Within rev-vdW-DF2, the band of the Si-F stretch of F bonded to Si (8 modes per cell) on Si(100)-(2×1), with one F on each dimer atom (1.2 nm² cell) (remark: not checked against measurements) is found to have an IR band intensity per simulation cell (electric field along the surface normal) of 260 km/mol.
The reaction Ru(dmbd)(CO)3 → C9H9O3Ru* + H* (by C-H scission; Ru(dmbd)(CO)3 = tricarbonyl(2,3-dimethylbutadiene)ruthenium) at a full inhibitor layer of butanethiol (bound by BuSH → C4H9S* + ½ H2; 5.7 per nm²) on bare Ru(0001) slab (1.57 nm² supercell) was studied in rev-vdW-DF2//r²SCAN+rVV10 (remark: not checked against measurements; a structure isn't fully relaxed; from a constrained structure, not a true saddle), where its TS energy relative to separated reactants equals 6.70 eV, its barrier height measured from the adsorbed state equals 7.09 eV and its shift of the transition-state energy by the inhibitor, inhibited less uninhibited surface, each at its best site equals 9.88 eV.
Within r²SCAN+rVV10, tetragonal (P42/nmc) Hf0.5Zr0.5O2 with N on 1.56% of the anion sites and F on 1.56% of the anion sites (unstressed, disorder represented by a single Hf16Zr16O62NF quasirandom cell) is found to have a mass density ρ of 8.297 g/cm3 and an ω_eff of the polar phonons of 175 cm-1.
A surface O atom (bonded to Si, and to Si of the adsorbate; 0.1 Å above the adsorbate-free surface's top heavy atom) beside the adsorbed product of the step O-SiH(NMe2)2* + H → O-SiH(NMe2)* + HNMe2 (earlier: SiH(NMe2)3 binds at O-H and loses NMe2 as HNMe2) on α-cristobalite SiO2(101) surface with 4.9 single silanol groups per nm² (adsorbed at an areal density of 0.61/nm²) was studied in r²SCAN+rVV10 (remark: the product may have lower forms), where its d_O-Si equals 1.62 Å and its substrate–adsorbate bond distance d(O–Si) equals 1.63 Å.
Within r²SCAN with semicore states, a Ga atom (bonded to 4 O at 1.83 to 1.90 Å) in amorphous In-Ga-Zn-O (In:Ga:Zn = 2:3:1) (no defects, quench #1) (remark: such values missed their lab check; a learned potential made the glass) is found to have a NQCC C_Q for Ga-71 of 7.9 MHz.
regular network Ga-O bond near the interface of a-InGa3Zn2O8 with an a-HfO2 overlayer (2.2 Å into the amorphous InGa3Zn2O8 from interface 1, total charge 0, reaction: Ga-O + NH3 → Ga-NH2 + H-O) was studied in HISS (remark: one path at one site in one model; an end point may not be fully relaxed; more than one step, with one saddle converged; not checked against measurements), where its apparent activation energy relative to the separated neutral site and gas-phase NH3 equals 1.54 eV.
gaseous SiClBr⁻ (doublet, anion of: bromochlorosilylene) was studied in ωB97X-D3(BJ), where its harmonic frequency ω_1 (of 3 modes, lowest first) equals 131 cm-1, its harmonic frequency ω_2 (of 3 modes, lowest first) equals 316 cm-1 and its harmonic frequency ω_3 (of 3 modes, lowest first) equals 406 cm-1.
dissociative electron ionisation of an isolated Ru(CO)(NH3) molecule into Ru(CO)⁺, neutral NH3 and 2 outgoing electrons was studied in ωB97M-V//ωB97X-D3(BJ) (remark: not checked against measurements), where its E_th (thermochemical, 0 K) equals 8.56 eV.